Calculated properties

According to r2SCAN, a zirconium dopant on a hafnium site (Zr_Hf) in SrHfIr2Al (No. 119) (1 of 5 replaced) has a substitution energy E_sub of 0.09 eV. At the SevenNet-0+D3(BJ) (machine-learned potential) level, the (100) face of CsSbF4 (No. 5) (7.5 Å thin film) shows a surface energy σ of 0.20 J/m^2. According to r²SCAN+SOC, the (100) face of WRhNi6 (No. 139) (3.6 Å thin film) has an electronic DOS in a window of about ±0.2 eV centered on the Fermi energy of 1.162 states/eV per atom, a maximum local spin moment of 0.713 μB and a maximum magnitude of the site-projected orbital moment of 0.063 μB. At the HSE06@PBE level, the (110) face of tetragonal AgGaS2 (12.0 Å thin film) shows a calculated minimum direct energy gap of 2.747 eV. Experimentally, bulk AgGaS2 (chalcopyrite, I-42d) has a band gap of 2.68 eV. According to r2SCAN, Cs2PbSbH (No. 11) has a lattice parameter along the a axis of 7.618 Å, a cell length b of 4.701 Å, a c of 11.45 Å, a mass per unit volume of 4.907 g/cm^3, an average nearest-neighbor distance of 2.616 Å and a β (conventional cell) of 100.6 deg. At the WC level, WPd5Cu4 (No. 123) shows an electronic DOS in a window of about ±0.2 eV centered on the Fermi energy of 0.622 states/eV per atom. At the vdW-DF-cx level, Ba3NiGe2O8 (No. 164) shows a maximum local spin moment of 1.571 μB. According to PBEsol, the (100) face of Ca2Sc2Sb2P (No. 139) (12.1 Å thin film) has a surface energy σ of 0.68 J/m^2. At the r²SCAN+rVV10 level, Ge2OF4 (Cc) shows a lattice parameter along the a axis of 5.457 Å, a cell length b of 18.70 Å and a c of 5.239 Å. According to BLYP, NbW2Ge2Si4 (No. 107) has an electronic DOS in a window of about ±0.2 eV centered on the Fermi energy of 0.234 states/eV per atom. At the EAM (force field) level, the (110) face of PtNiCu3 (No. 44) (8.4 Å thin film) shows a surface energy σ of 1.98 J/m^2. According to LDA, the (110) surface of CsO (Cmce) (8.0 Å film) has a calculated energy gap of 0.58 eV.